According to r2SCAN meta-GGA, Li6H4O (Cmcm) has an electron mass (along c) of 0.47 m_e, an electron mass (along a) of 0.70 m_e and an electron mass (along b) of 2.3 m_e.

According to r2SCAN meta-GGA, BeKF3 (P212121) has an electron mass (along c) of 0.60 m_e, an electron mass (along b) of 0.63 m_e and an electron mass (along a) of 0.64 m_e.

According to r2SCAN+rVV10, GaSr2O3Br (P4/nmm) has an electron mass (in the ab plane) of 0.31 m_e and an electron mass (along c) of 0.82 m_e.

At the r2SCAN+rVV10 level, K4Pr3NpS8 (R-3m) shows an electron mass (in the ab plane) of 0.53 m_e and an electron mass (along c) of 0.80 m_e.

According to r2SCAN+rVV10, Os2NBr8 (C2/m) has an electron mass (at 9° from c) of 2.4 m_e, an electron mass (along b) of 3.0 m_e and an electron mass (at 9° from the normal to the bc plane) of 19 m_e.

According to r2SCAN+rVV10, FrPdH (Cmcm) has an electron mass (along b) of 0.42 m_e, an electron mass (along a) of 0.48 m_e and an electron mass (along c) of 1.7 m_e.

According to r2SCAN meta-GGA, Fe2CaSrAs2F2 (P4mm) has an electron mass (in the ab plane) of 1.6 m_e and an electron mass (along c) of 26 m_e.

According to r2SCAN+rVV10, UCe3Rb4S8 (R-3m) has an electron mass (in the ab plane) of 0.89 m_e and an electron mass (along c) of 0.92 m_e.

According to r2SCAN+U, double perovskite RuCoY2O6 has an electron mass (normal to the ab plane) of 3.4 m_e, an electron mass (along b) of 4.0 m_e and an electron mass (along a) of 8.2 m_e.

According to r2SCAN+rVV10, Rb2CuCl3F (Amm2) has an electron mass (along b) of 3.9 m_e and an electron mass (along c) of 29 m_e.

According to r2SCAN meta-GGA, NH4B3O5 (C2/c) has an electron mass (at 6° from [101]) of 0.54 m_e, an electron mass (along b) of 0.65 m_e and an electron mass (at 3° from [10−1]) of 0.73 m_e.

According to r2SCAN+rVV10, Cu3Te2O6Cl2 (C2/m) has an electron mass (along b) of 0.72 m_e, an electron mass (at 5° from [101]) of 2.8 m_e and an electron mass (at 5° from [10−1]) of 13 m_e.

According to r2SCAN meta-GGA, Lu2BaF8 (C2/m) has an electron mass (at 28° from the normal to the ab plane) of 0.64 m_e, an electron mass (along [10−1]) of 0.68 m_e and an electron mass (along b) of 0.72 m_e.

According to r2SCAN meta-GGA, MgSn(BO3)2 (R-3) has an electron mass (in the ab plane) of 0.58 m_e and an electron mass (along c) of 1.4 m_e.

According to r2SCAN meta-GGA, Cm2H4Se (R-3m) has an electron mass (in the ab plane) of 1.7 m_e and an electron mass (along c) of 2.2 m_e.

At the r2SCAN+rVV10 level, MnK6Te4 (P63mc) shows an electron mass (in the ab plane) of 0.40 m_e and an electron mass (along c) of 0.51 m_e.

At the r2SCAN meta-GGA level, HgRuS2O8 (P-1) shows an electron mass (at 14° from [111]) of 4.9 m_e, an electron mass (at 23° from the normal to the bc plane) of 7.5 m_e and an electron mass (at 20° from the normal to the ac plane) of 12 m_e.

According to r2SCAN+rVV10, NaH4I (Immm) has an electron mass (along b) of 0.60 m_e, an electron mass (along a) of 0.68 m_e and an electron mass (along c) of 0.85 m_e.

At the r2SCAN+rVV10 level, AmCs2Cl4 (I4/mmm) shows an electron mass (in the ab plane) of 0.34 m_e and an electron mass (along c) of 12 m_e.

According to r2SCAN+rVV10, Cs2SnIBr3 (I4mm) has an electron mass (in the ab plane) of 0.18 m_e and an electron mass (along c) of 5.0 m_e.

At the r2SCAN+U level, CaMg30FeO32 (P4/mmm) shows an electron mass (in the ab plane) of 2.7 m_e and an electron mass (along c) of 1.9 m_e.

According to r2SCAN+U, LuMn2O5 (Pbam) has an electron mass (along c) of 1.5 m_e, an electron mass (along b) of 16 m_e and an electron mass (along a) of 27 m_e.

According to r2SCAN+U+rVV10, TlMnAsI6 (P312) has an electron mass (in the ab plane) of 0.86 m_e and an electron mass (along c) of 0.55 m_e.

According to r2SCAN+rVV10, SnCa2S4 (Ama2) has an electron mass (along c) of 0.65 m_e, an electron mass (along a) of 0.89 m_e and an electron mass (along b) of 1.0 m_e.